First-principles data

Cu4CoSn2S7 [C2, No. 5] | r2SCAN (remark: not the ground state; doubtful: the gap is so narrow that the bands may be inverted) | hole mass (harmonic mean over directions) 0.180 m_e
rhombohedral perovskite KNbO3, biaxially strained by -3% in the (11-20) plane | LDA | hole mass (harmonic mean over directions) 1.382 m_e | energy relative to the unstrained cell 26.14 meV/atom | mean in-plane stress, positive in tension -11.63 GPa
Si5H10N2Te2 [C2/c, No. 15], 6 GPa | r2SCAN+rVV10+SOC | hole mass (harmonic mean over directions) 0.814 m_e
ordered Ca0.5Ba0.5TiO3 [P4mm, No. 99] | PBEsol (remark: doubtful) | hole mass (harmonic mean over directions) 1.429 m_e
ordered CdAl1.5Ga0.5Se4 [C2, No. 5] | r2SCAN | hole mass (harmonic mean over directions) 0.486 m_e
Ga7PAs6 [R3m, No. 160] | r2SCAN | hole mass (harmonic mean over directions) 0.144 m_e
Al6Sn5 [R-3c, No. 167] | r2SCAN | hole mass (harmonic mean over directions) 0.097 m_e | shear modulus (Hill average) 36.72 GPa | Young's modulus (Hill average) 90.34 GPa | elastic constant C11 102.5 GPa | elastic constant C12 27.84 GPa
ordered In0.5Ga0.25Al0.25P [R3m, No. 160], +1.6% (0001) biaxial strain, out-of-plane dimension fixed | LAK | hole mass (harmonic mean over directions) 0.289 m_e
C4H8N2O4 [C2/m], +1.2% shear strain between [100] and [010] | HSE06+D3 (remark: doubtful) | hole mass (harmonic mean over directions) 5.897 m_e
BeSiAs2 [Amm2, No. 38] | r2SCAN (remark: doubtful: the gap is so narrow that the bands may be inverted) | hole mass (harmonic mean over directions) 0.315 m_e
H3PO4 [Cm] | r2SCAN+D3(BJ) (remark: doubtful) | hole mass (harmonic mean over directions) 3.163 m_e
NaCa2GaO4 [I-42m, No. 121] | PBEsol | hole mass (harmonic mean over directions) 3.427 m_e | elastic constant C11 159.1 GPa | elastic constant C12 52.78 GPa | elastic constant C13 53.15 GPa | elastic constant C33 42.62 GPa
Mg3AsCl3 [Pm, No. 6] | revTPSS | hole mass (harmonic mean over directions) 0.540 m_e
C12H14N4O6Zn [P-1, No. 2] | r2SCAN+D4 (remark: doubtful) | hole mass (harmonic mean over directions) 2.914 m_e
cubic RbTaO3 | vdW-DF3-opt1 (remark: doubtful) | hole mass (harmonic mean over directions) 1.432 m_e
F [Fmmm, No. 69], 6 GPa | TASK (remark: doubtful) | hole mass (harmonic mean over directions) 2.800 m_e